DFT results

[Eliashberg theory (on r2SCAN's linear response, with PBEsol's spin-orbit correction)] In4Te5 (space group P-3m1, trigonal), spin-orbit: if heavy: ξ_0 (clean limit, r2SCAN + any SOC correction) = 497 nm, r2SCAN λ⟨ω²⟩ with spin-orbit correction where applied = 44 meV²
[r²SCAN] Ni4SrP12 (space group Im-3, cubic): transport spin polarization (negative if minority spins dominate) = 0.00 %, minimum plasma frequency over all directions = 2.38 eV, maximum plasma frequency over all directions = 2.38 eV, ρ_0λ = 28.0 10⁻¹⁶ Ω m², ρ_0λ along the optimal transport axis = 28.0 10⁻¹⁶ Ω m², ρλ figure of merit along the least favorable axis = 28.0 10⁻¹⁶ Ω m²
[HSE06] Ta2Bi4PbO11Te (space group P2/c, monoclinic): calculated band gap = 0.87 eV
[an optimally tuned hybrid (PBE-based, with a spin-orbit correction)] ScInSe2 (space group R-3m): calculated optimally tuned hybrid-functional separation between the lowest direct gap and the fundamental gap = 0.96 eV
[r²SCAN] Tc3MoZr2 (space group Cmcm, orthorhombic): formation energy from the elements = -0.31 eV/atom
[HSE06] YAl2N3 (space group Cmc21): calculated smallest direct gap = 3.55 eV, calculated energy gap including spin-orbit interaction = 3.38 eV
[r²SCAN] half-Heusler CoTaSb (211), spin polarization neglected: surface energy γ = 1.19 J m⁻²
[r²SCAN] HfZnN2 (space group P3m1, trigonal): volume = 12.1 Å3/atom
[r2SCAN, from the optical spectrum] ScLuTe2 (space group R-3m, rhombohedral): Drude plasma frequency = 5.13 eV
[r²SCAN] GaAlO3 (space group Pna21): bulk modulus B_0 = 212 GPa
[r2SCAN+rVV10] Pr7Ba2P6 (space group R-3m, rhombohedral) (remark: 4f moments left out): magnetic moment = 0.00 μB/atom
[perturbation theory (r2SCAN)] LiBa6ScTe4S6 (space group P-3), temperature: 600, bands: hse06, carriers: electrons, doping: 19: ε_∞ (AMSET input) = 7.2
[Boltzmann equation in PET-MAD, on a structure that the potential relaxed and DFT didn't] CdCuLa2PO2Se (space group P4/nmm, tetragonal), temperature: 300: ratio of coherences' conductivity κ_C to total lattice thermal conductivity at 300 K (Boltzmann equation, machine-learned force field) = 6.60 %, Γ_4ph/Γ_total of heat-carrying modes (300 K, BTE, ML potential) = 12.8 %, mean free path above which phonons carry half of the heat at 300 K (Boltzmann transport, machine-learned potential) = 6.5 nm, aa component of the lattice thermal conductivity tensor at 300 K (phonon Boltzmann equation, ML interatomic potential) = 3.52 W m-1 K-1, lattice thermal conductivity κ_b at 300 K from BTE calculations with an ML potential = 3.52 W m-1 K-1, κ_L,c(300 K) from MLIP + phonon BTE = 0.75 W m-1 K-1
[r²SCAN] MnCoAl2 (space group P4/mmm): calculated band gap = 0.00 eV
[r2SCAN+D4] GaTaSi (space group Cmcm, orthorhombic): density = 10.21 g/cm^3, energy relative to competing phases = 34 meV per atom, density of states at the Fermi level = 0.21 per eV per atom
[r²SCAN] Ni2Fe (space group Cmmm, orthorhombic): volume = 10.9 Å3/atom
[r²SCAN] AlInMgGeAs4 (space group I-4, tetragonal): volume = 25.0 Å3/atom
[Boltzmann equation in r2SCAN+U] V2SiO4 (space group Fd-3m, cubic), temperature: 300, grain: 20: mean fractional linewidth ⟨Γ/ω⟩ at T = 300 K from the r2SCAN+U phonon Boltzmann equation = 0.70 %, relative contribution of phonon coherences to the lattice thermal conductivity at 300 K (BTE, r2SCAN+U) = 1.65 %
[r²SCAN] HfY2N3 (10-1) (space group C2/m, monoclinic): work function = 1.56 eV
[Slack's formula on r2SCAN+D4's elastic constants] WSeS (space group P-3m1): lattice thermal conductivity estimated with the Slack equation at 300 K = 1.2 W m-1 K-1
[HSE06] PtLiSbS2 (space group Pca21, orthorhombic): calculated smallest direct gap = 1.02 eV
[r²SCAN] PtY (space group Cmcm, orthorhombic): shear modulus G = 34 GPa, Young's modulus = 93 GPa
[r²SCAN] Sb2SiO5 (space group Cmc21), (100) surface: surface energy γ = 0.36 J m⁻²
[r²SCAN] CoScB4 (space group Cmmm, orthorhombic): shear modulus G = 190 GPa, Young's modulus = 448 GPa
[Boltzmann equation in r2SCAN] RaMnO3 (space group P63/mmc), temperature: 300 (remark: without scattering by spins): r2SCAN BTE lattice thermal conductivity at 300 K, averaged over x, y and z = 18.00 W m-1 K-1, lowest directional κ_L at 300 K (r2SCAN) = 3.46 W m-1 K-1, κ_ph anisotropy (most conductive over least conductive direction) at T = 300 K in r2SCAN = 13.6
[r²SCAN] Pt3CaO6 (021) (space group Immm, orthorhombic): work function = 5.77 eV
[r²SCAN] CdTeSe (space group P213, cubic): magnetic moment = 0.00 μB/atom
[r2SCAN with the coupling to phonons] Sc3Y2Se5 (space group R-3m, rhombohedral): r2SCAN Sommerfeld coefficient = 27.81 mJ/(mol K²)
[r²SCAN] Ti6B2C3O2 (space group R-3m, rhombohedral): minimum over directions of the r2SCAN phonon-limited resistivity ρ at 300 K = 14.24 μΩ cm, r2SCAN electrical resistivity anisotropy ratio (max/min) = 4.40, phonon-limited electrical resistivity at 77 K from the Ziman formula = 0.95 μΩ cm, phonon-limited temperature coefficient of resistivity α (r2SCAN, 300 K) = 0.465 % per K, electron transport lifetime τ_tr at 300 K (Drude model, r2SCAN) = 14.0 fs, plasma energy ħω_p (r2SCAN) = 4.27 eV
[r2SCAN, for the best-conducting or the mean polarisation] Zr3Li2N4 (space group R-3m, rhombohedral): lowest plasmon energy for the most conductive or the average polarisation = 2.31 eV
[r²SCAN] ScLu2LaBa3O9 (space group R3, rhombohedral): volume = 16.5 Å3/atom
[r2SCAN0] Rb3Ba2W2O8(AsO4) (space group P21): calculated smallest direct gap = 6.33 eV, density = 4.64 g/cm^3